Computed values

Crystal; Symmetry; Case; lab value; Method; Remark; avg. mh* at the HSE06 level [mₑ]
KCsS; #216; -; -; HSE06 with spin-orbit coupling where it matters, averaged at 300 K; -; 2.21
AlMnSi; #123; carriers: holes; -; HSE06 with spin-orbit coupling where it matters, averaged at 300 K, over all directions; -; 1.48
CsGeCl₃; #217; carriers: holes; -; HSE06 with spin-orbit coupling where it matters, averaged at 300 K, over all directions; -; 0.22
ZrNF; #59; -; -; HSE06 with spin-orbit coupling where it matters, averaged at 300 K, over all directions; -; 0.79
Cd5Te4S; R3m; carriers: both; -; HSE06 with spin-orbit coupling where it matters, averaged at 300 K, over all directions; -; 0.36
ordered BaMg₁.₅Cd₀.₅As₂; #21; carriers: both; -; HSE06 with spin-orbit coupling where it matters, averaged at 300 K, over all directions; -; 0.39
Ba3MgCd5As6; P31m; -; -; HSE06 with spin-orbit coupling where it matters, averaged at 300 K, over all directions; -; 0.33
GaGeTe; R-3m; carriers: both; -; HSE06 with spin-orbit coupling where it matters, averaged at 300 K, over all directions; -; 0.22
Cs2PtI6; Fm-3m; carriers: holes; -; HSE06 with spin-orbit coupling where it matters, averaged at 300 K; -; 1.43
ordered W₀.₅Mo₀.₅Se₂; #187; carriers: holes; -; HSE06 with spin-orbit coupling where it matters, averaged at 300 K; -; 0.54
rhombohedral GeTe; -; -; hole mass = 0.3 m_e (2e+20 carriers per cm³, density-of-states); HSE06 with spin-orbit coupling where it matters, averaged at 300 K; -; 0.22
GaBeNS; #160; carriers: holes; -; HSE06 with spin-orbit coupling where it matters, averaged at 300 K, over all directions; -; 1.08
Fe₄PbSr₆O₁₀Cl₆; #115; carriers: holes; -; HSE06 with spin-orbit coupling where it matters, averaged at 300 K, over all directions; without spin-orbit coupling; 0.49
WIn₂N₄; #227; -; -; HSE06 with spin-orbit coupling where it matters, averaged at 300 K, over all directions; -; 0.73
ThTeSe₂; #6; -; -; HSE06 with spin-orbit coupling where it matters, averaged at 300 K, over all directions; -; 1.52
AlZnAsSe; #160; carriers: holes; -; HSE06 with spin-orbit coupling where it matters, averaged at 300 K, over all directions; -; 0.50